Simulation summary

cadmium metagermanate(11-20) surface (space group R-3c), d_slab = 7.9 Å by r2SCAN → specific surface energy 1.03 J/m2
Sc4AlN5(010) surface (space group Immm), d_slab = 8.9 Å by PET-OMAD-S (machine-learned potential) → specific surface energy 1.22 J/m2
Ga2Al3P2As3(100) surface (space group Imm2), d_slab = 5.9 Å by TPSS (remark: doubtful: it includes the strain energy of another functional's geometry) → specific surface energy 0.78 J/m2
KLaTiO4(100) surface (space group P4/nmm), d_slab = 7.6 Å by SevenNet-0 (machine-learned potential) → specific surface energy 0.70 J/m2
wurtzite zinc selenide(10-10) surface, d_slab = 6.9 Å by PET-MAD-S 1.6 (machine-learned potential) → specific surface energy 0.38 J/m2; vs lab value: ZnSe (F-43m): surface energy 0.6 J/m² ((110) face, fracture energy, fracture experiments)
CaFe2P2(100) surface (space group I4/mmm), d_slab = 7.6 Å by PBEsol → specific surface energy 2.12 J/m2
MgLa2TiO6 (space group P21/c), (010) surface, 5.6 Å film by SevenNet-0 (machine-learned potential) → specific surface energy 0.91 J/m2
Al2Ti(111) surface (space group Fm-3m), d_slab = 7.1 Å by PBE (remark: doubtful: the cells may differ in a second way, such as a distortion that only some of them made, so their differences needn't come from the stated change) → specific surface energy 0.80 J/m2
Zn5S2Se2Te (space group Imm2), (100) surface, 4.0 Å film by PBEsol → specific surface energy 0.34 J/m2
HfZrN(100) surface (space group Cmmm), d_slab = 11.2 Å by PBEsol → specific surface energy 2.34 J/m2
scandium oxide(11-20) surface (space group R3m), d_slab = 10.2 Å by PBEsol → specific surface energy 0.81 J/m2
CoCu(11-20) surface (space group R-3m), d_slab = 7.5 Å by PBE+rVV10L (remark: doubtful: it includes the strain energy of another functional's geometry) → specific surface energy 2.29 J/m2
ScInN2 (space group Pmmn), (010) surface, 4.6 Å film by PBE → specific surface energy 0.86 J/m2
MnFe2Ni (space group P4/mmm), (110) surface, 3.4 Å film by MEAM (force field) → specific surface energy 1.98 J/m2
Al3Ga3As4Sb2(010) surface (space group Cm), d_slab = 12.5 Å by SevenNet-0 (machine-learned potential) → specific surface energy 0.59 J/m2
W (space group Im-3m), (110) surface, 11.2 Å film by PW91 (remark: doubtful: it includes the strain energy of another functional's geometry) → specific surface energy 3.18 J/m2; vs lab value: W (Im-3m): mean surface energy 2.9 J/m²